compound; symmetry; case; theory; remark; result
amorphous Ga-Zn oxide (Ga:Zn = 1:2); -; O atom (bonded to 3 Ga at 1.84 to 1.90 Å), defect-free, quenched sample 2; r2SCAN with semicore states; "such values missed their lab check; a learned potential made the glass"; ¹⁷O quadrupolar coupling constant C_Q 4.74 MHz
SiH2I2 adsorbed at the fluorinated (-111) face of monoclinic ZrO2, 18.0 F per square nanometre; -; coverage 0.75 per nm², intact; ωB97M-V//r2SCAN+rVV10; "not checked against measurements; the surface is metastable, as it has a lower form"; adsorption energy (negative if bound) -0.59 eV
amorphous In-Ga-Zn-O (In:Ga:Zn = 3:2:1); -; "O atom (bonded to 3 In; 2.83 Å from the defect) at an O vacancy holding one H (charge +1; as H on metal; the missing O was bonded to 3 In and 1 Ga; nearest metals Ga at 2.1 Å, In at 2.2 Å, In at 2.3 Å, In at 2.6 Å and Zn at 3.6 Å)"; HSE06 on r2SCAN geometries; "such values missed their lab check; a learned potential made the glass"; ¹⁷O quadrupolar coupling constant C_Q 4.65 MHz
IGZO; P2/m, #10; N_O-V_In pair, Ga and Zn ordered in rows, charge +4, C1 symmetry; PBEsol at r2SCAN's lattice; the structure may be metastable in r2SCAN; average distance between the defect N atom and 2 neighboring O atoms 1.238 Å
Y/Ta-codoped ZrO2 in the antipolar Pbca phase, 6.25 cation% Y and 6.25 cation% Ta; -; stress-free, one quasi-random Zr28Y2Ta2O64 cell; r2SCAN+rVV10; -; "Q_Bader(Y), mean 2.25 e; Q_Bader(Zr), mean 2.69 e; Q_Bader(Ta), mean 3.04 e; Q_Bader(O), mean -1.34 e"
wurtzite AlN with La on 33.3% of the cation sites; -; (0001) film at +2% biaxial strain, one quasi-random Al32La16N48 cell; r2SCAN+rVV10; -; "crystal volume per cation-sublattice site 27.29 Å^3; c-to-a ratio 1.541; average internal parameter u 0.3904; mean in-plane stress (tensile positive) 4.2 GPa"
the reaction CH3CH* → CH2CH* + H* on Ni(111); -; -; harmonic transition-state theory on r2SCAN+rVV10//rev-vdW-DF2; the same calculation in rev-vdW-DF2 missed its lab check on barriers; "log10 of the forward rate constant in s⁻¹ at 200 °C 8.4; log10 of the forward rate constant in s⁻¹ at 300 °C 9.1; log10 of the forward rate constant in s⁻¹ at 400 °C 9.7; log10 of the reverse rate coefficient in s⁻¹ per surface site at 300 °C, for unit coverages of the reacting species 7.6"
V_O containing one H in amorphous In_2Ga_3Zn_1O_x; -; -; DD-PBE0; "a learned potential made the glass; not checked against measurements; leaves out levels buried in the valence band; some of its traps are shallow in r2SCAN, and may ionise in a larger cell"; inter-site standard deviation of the occupied defect-state Kohn-Sham eigenvalue, charge -1 0.43 eV
F⁻-induced B–N bond scission in the SiBN model cluster B(OH)2-NHSiH3 in water; -; 3 further explicit waters, etchant at 1 mol/L, associative path; ωB97M-V/C-PCM//B3LYP-D4; "this method missed its lab check; in ωB97M-V/SMD it lies below a neighboring minimum, so is no barrier from that side"; ΔG(separated reactants → TS2) at 25 °C (H transfer) 61.0 kJ/mol
a-HfO2 (6.7 OH/nm²); -; full inhibitor layer of pentanenitrile (bound by BuCN + H* → C5H10N*), 1.19 nm² cell, 3.3 molecules per nm²; ωB97M-V//r2SCAN+rVV10; "r2SCAN+rVV10 missed its lab check on layers' densities and losses; one patch of a glass that a learned potential made; this layer may not form"; "reaction energy per molecule, averaged over the layer -1.28 eV; energy change on re-adsorption of the most loosely bound inhibitor molecule -1.22 eV"
the reaction CH3C* → CH2C* + H* on N/Ti-terminated TiN(100); -; -; RPBE//rev-vdW-DF2; not checked against measurements; reaction energy relative to isolated adsorbed species, without coadsorbate interactions 0.61 eV
bare W(110); -; "reaction HfCp(NMe2)3 → C11H22HfN3* + H* (by C-H scission; HfCp(NMe2)3 = (cyclopentadienyl)tris(dimethylamido)hafnium) at a full inhibitor layer of trimethoxy(propyl)silane (bound by Si(nPr)(OMe)3 → SiC5H13O2* + CH2O* + ½ H2; 2.0 per nm²), 1.48 nm² cell, gas at 10 Pa"; transition-state theory on optB88-vdW//r2SCAN+rVV10; "not checked against measurements; a product has no bond to the surface, and might desorb; assumes that the H is carried off; the inhibitors move aside, over an unknown barrier; with estimated vibrations"; "log10 of the site-normalized net reaction rate in s⁻¹ at 150 °C, with competing channels neglected -13.4; log10 of the site-normalized net reaction rate in s⁻¹ at 250 °C, with competing channels neglected -12.2; log10 of the site-normalized net reaction rate in s⁻¹ at 350 °C, with competing channels neglected -11.4"
BHCl* dissociation to BCl* + H* at the (111) surface of rhodium; -; -; harmonic transition-state theory on r2SCAN+rVV10//rev-vdW-DF2; "the same calculation in rev-vdW-DF2 missed its lab check on barriers; the saddle is mainly another motion than the bond's breaking; the slab's lower magnetic state isn't used"; "log10 of the forward rate constant in s⁻¹ at 200 °C 12.7; log10 of the forward rate constant in s⁻¹ at 300 °C 12.8; log10 of the forward rate constant in s⁻¹ at 400 °C 12.8; log10 of the reverse rate coefficient in s⁻¹ per surface site at 300 °C, for unit coverages of the reacting species 3.8"
O-precovered Ru(0001) (0.25 ML, hcp sites, 2×2); -; "Hf atom (in C11H13Hf; bonded to 11 C, and to O of the surface) of reacted HfCp2Me2 (split into C11H13Hf (on O) and CH3 (on Ru)), coverage 0.99 per nm²"; RPBE ΔSCF on r2SCAN+rVV10 geometries; "its lab check passed, but had no case like this; its calibration, in a metal, may not carry over; other products may be lower; less sure for a transition metal in a compound"; EB(Hf 4f7/2) (EF = 0, calibrated to one experimental line) 15.54 eV
C dangling bond (backed by three C) near the interface of SiO2 on diamond(111); -; 0.7 Å into the diamond from interface 1, total charge 0, reaction: C• + H2 → C-H + H; RPBE + transition-state theory with a kT/h prefactor; "one path at one site in one model; not checked against measurements"; "log₁₀ of the forward reaction rate (s⁻¹) including zero-point energy at 125 °C 5.2; log₁₀ of the forward reaction rate (s⁻¹) including zero-point energy at 400 °C 8.6; common logarithm of the zero-point-corrected back-reaction rate in s⁻¹ at 125 °C 8.2; common logarithm of the zero-point-corrected back-reaction rate in s⁻¹ at 400 °C 10.3"
amorphous In-Ga-Zn-O (In:Ga:Zn = 4:1:1); -; "O atom (bonded to 3 In; to 3 In and 1 Zn without the defect; 2.79 Å from the defect) at interstitial H (charge -1; as H on metal; nearest metals Zn at 1.6 Å, In at 1.8 Å, In at 3.0 Å, Ga at 3.2 Å and In at 3.2 Å)"; r2SCAN; "such values missed their lab check; a learned potential made the glass; usually not the lowest form at this charge"; "¹⁷O quadrupolar coupling constant C_Q 4.57 MHz; asymmetry parameter η of the electric field gradient tensor 0.41"
AlN; P63mc; wurtzite structure, in shear on (0001) along [2-1-10], other stresses relaxed; r2SCAN; -; minimum eigenvalue of the acoustic tensor at 24.5% shear strain 12.4 GPa
reaction CH3C* → CH3* + C* on Si-terminated C54-TiSi2(111); -; -; optB88-vdW//rev-vdW-DF2; the same calculation in rev-vdW-DF2 missed its lab check; activation barrier relative to the adsorbed reactant 1.22 eV
flat, adsorbate-free fcc Cu(111) surface; -; primitive surface cell; PBEsol + Boltzmann transport; the same calculation in r2SCAN missed its lab check; "diffuse scattering fraction 1 - p (0 for specular scattering) 0.199; surface-scattering contribution to the resistivity–thickness product per surface, thick-film limit 2.30 μΩ cm nm; drift-momentum loss fraction 1 − p on electron scattering, as calculated before relaxation (specular = 0) 0.199; surface-scattering contribution to the resistivity–thickness product per surface, thick-film limit, for fully diffuse scattering (p = 0) 11.55 μΩ cm nm"
the gas-phase dissociation Nb(NtBu)Br2⁺ → NbBr2 + NtBu⁺ (rearranged); -; -; ωB97M-V//ωB97X-D3(BJ); not checked against measurements; ΔE_diss(0 K) 3.71 eV
Si(110) with a single hydrogen atom chemisorbed on each first-layer silicon atom; -; etch step (*Si)(*SiH)2Si(OH) + HF(g) → (*Si)(*SiH)SiF(OH) + *SiH2 (HF breaking the Si-Si chain bond), 1.25 nm² cell; RPBE//r2SCAN+rVV10; r2SCAN+rVV10 missed its lab check on barriers; "activation energy from the adsorbed state 1.93 eV; saddle-point energy relative to the separated-reactant asymptote 1.71 eV; reverse activation energy 1.31 eV"
CF4 on an otherwise clean Mo(110) surface; -; coverage 0.89 per nm², intact; rev-vdW-DF2; the same calculation in r2SCAN+rVV10 missed its lab check; adsorption energy (negative if bound) -0.14 eV
second intermediate in the aqueous cleavage of the Ga-O bond of Ga(OH)2(H2O)-OGa(OH)2(H2O) (a cluster model of Ga2O3) by oxalic acid; -; "3 further explicit waters, etchant at 1 mol/L, a path on which the metal first binds the new group; at this point: with the bond whole and a new group other than water on the metal"; B3LYP-D4/C-PCM; -; Ga(central)–O(leaving) bond length 1.965 Å
gaseous YCl3(NMe3); -; -; PBE0-D3(BJ); -; "μ 5.67 D; E_HOMO -8.52 eV; calculated E_gap (HOMO-LUMO) 7.76 eV; E_ZPE 331.1 kJ/mol; standard molar entropy S°_m(298 K) 466 J/(mol K); harmonic wavenumber of the most intense infrared absorption 359 cm^-1"